We ran r2SCAN+rVV10 on monoclinic La4RhPS2 (space group P2/m, no. 10) and found that its average Bader volume of La is 22.4 Å³, its average Bader volume of Rh is 31.2 Å³, its average Bader volume of P is 31.1 Å³ and its average Bader volume of S is 29.4 Å³.